Simulation summary

formula & case & method & computed min. direct gap [eV] \\
\hline
trigonal Y2O2S(11-20) surface & 7.6 Å slab & PBE & 2.669 \\